* AlCl3 (space group C2/m, No. 12), freestanding sheet, thickness of 2 layers: PET-OMAD-S+D3(BJ) (machine-learned potential) energy of cleavage 0.26 J/m²